{"compound": "tetragonal CsCd4As3(101) surface", "space_group": "P4/mmm, tetragonal", "system": "outermost layer a half-occupied layer of Cs, subsurface Cd, from the bulk band edges", "method": "r2SCAN+rVV10", "electron affinity [eV]": 2.96}
{"compound": "hexagonal Ba5Er2Al2ZrO13(10-10) surface", "space_group": "P63/mmc, hexagonal", "system": "outermost layer Al2O (out of Ba3Er2Al2O3), subsurface a half-occupied layer of O, Ba3Er2O2 (out of Ba3Er2Al2O3) and 4 O, from the bulk band edges", "method": "HSE06", "remark": "4f levels left out", "electron affinity [eV]": 1.20}
{"compound": "SrCu(SeO3)2", "space_group": "C2/c", "system": "(201) surface, ending in half a plane of Sr over SeO, from the bulk band edges", "method": "r2SCAN", "electron affinity [eV]": 3.98}
{"compound": "β-Na2ThF6(10-11) surface", "system": "outermost layer a half-occupied layer of F, subsurface F and NaF, from the bulk band edges", "method": "r2SCAN", "electron affinity [eV]": 2.47}
{"compound": "LN-type zinc metatitanate(11-20) surface", "system": "outermost layer a half-occupied layer of O, subsurface a half-occupied layer of O and O, from the bulk band edges", "method": "HSE06", "electron affinity [eV]": 3.04}
{"compound": "rhombohedral Sr3YCoO6(01-12) surface", "space_group": "R-3c, rhombohedral", "system": "outermost layer a half-occupied layer of Co, subsurface O, from the bulk band edges", "method": "r2SCAN+U", "electron affinity [eV]": 1.64}
{"compound": "monoclinic GdP5(010) surface", "space_group": "P21/m, monoclinic", "system": "outermost layer GdP, subsurface P, from the bulk band edges", "method": "HSE06", "electron affinity [eV]": 3.96}
{"compound": "monoclinic CdZn2Te3(33-1) surface", "space_group": "Cc, monoclinic", "system": "outermost layer CdZn2Te3, subsurface CdZn2Te3, from the bulk band edges", "method": "r2SCAN+rVV10", "electron affinity [eV]": 3.86}
{"compound": "monoclinic La4Cu3MoO12(100) surface", "space_group": "P21/m, monoclinic", "system": "outermost layer 4 O, subsurface 2 Cu, from the bulk band edges", "method": "r2SCAN", "electron affinity [eV]": 4.55}
{"compound": "monoclinic K3BS3(001) surface", "space_group": "P21/c, monoclinic", "system": "outermost layer K, subsurface KS, from the bulk band edges", "method": "HSE06", "electron affinity [eV]": 0.75}
{"compound": "SrTm2S4", "space_group": "Pnma", "system": "(100) surface, ending in Sr over S, from the bulk band edges", "method": "HSE06", "remark": "4f levels left out", "electron affinity [eV]": 2.46}
{"compound": "tetragonal Y2VO4(PO4)", "space_group": "I-4m2, tetragonal", "system": "(110) surface, outermost layer 2 O, subsurface YP, from the bulk band edges", "method": "HSE06", "electron affinity [eV]": 4.04}
{"compound": "NaNd2OsO6", "space_group": "P21/c", "system": "(11-3) surface, ending in O over 2 O, from the bulk band edges", "method": "r2SCAN", "remark": "4f levels left out", "electron affinity [eV]": 3.45}
{"compound": "rhombohedral Ca4MgSe5(10-14) surface", "space_group": "R-3m, rhombohedral", "system": "outermost layer Se (out of CaSe), subsurface Ca (out of CaSe), Se (out of CaSe), Ca (out of CaSe) and MgSe, from the bulk band edges", "method": "r2SCAN+rVV10", "electron affinity [eV]": 3.44}
{"compound": "tetragonal Sr2Cu2CoO2S2(001) surface", "space_group": "I4/mmm, tetragonal", "system": "outermost layer a half-occupied layer of Cu, subsurface S, from the bulk band edges", "method": "r2SCAN", "electron affinity [eV]": 3.71}
{"compound": "monoclinic BaNi2S4(010) surface", "space_group": "P21/m, monoclinic", "system": "outermost layer a half-occupied layer of NiS2, subsurface BaNiS2, from the bulk band edges", "method": "r2SCAN", "electron affinity [eV]": 4.24}
{"compound": "hexagonal BaZn(BO3)F(11-20) surface", "space_group": "P-6, hexagonal", "system": "outermost layer O, subsurface O and BaZnBF, from the bulk band edges", "method": "r2SCAN", "electron affinity [eV]": 2.35}
{"compound": "xenotime thulium phosphate(100) surface", "system": "outermost layer O, subsurface TmPO2, from the bulk band edges", "method": "HSE06", "remark": "4f levels left out", "electron affinity [eV]": 0.82}
{"compound": "CsSb(PO4)2", "space_group": "P-3", "system": "(0001) surface, ending in half a plane of Cs over O, from the bulk band edges", "method": "HSE06", "electron affinity [eV]": 1.41}
{"compound": "α-lanthanum disulfide(001) surface", "system": "outermost layer LaS, subsurface S, from the bulk band edges", "method": "r2SCAN", "electron affinity [eV]": 3.44}
{"compound": "GaAl2As3", "space_group": "Cc", "system": "(010) surface, ending in GaAlAs2 over Al2As2, from the bulk band edges", "method": "r2SCAN", "electron affinity [eV]": 3.68}
{"compound": "tetragonal Sr2Ag2NiO2Se2(001) surface", "space_group": "I4/mmm, tetragonal", "system": "outermost layer a half-occupied layer of Ag, subsurface Se, from the bulk band edges", "method": "HSE06", "electron affinity [eV]": 4.26}
{"compound": "tetragonal Nb2Rh2GaSb(101) surface", "space_group": "I-42d, tetragonal", "system": "outermost layer a half-occupied layer of Rh, subsurface NbSb, Rh and NbGa, from the bulk band edges", "method": "HSE06", "electron affinity [eV]": 3.61}
{"compound": "thortveitite-type lutetium pyrosilicate(010) surface", "system": "outermost layer Lu, subsurface 2 O, from the bulk band edges", "method": "HSE06", "electron affinity [eV]": 0.08}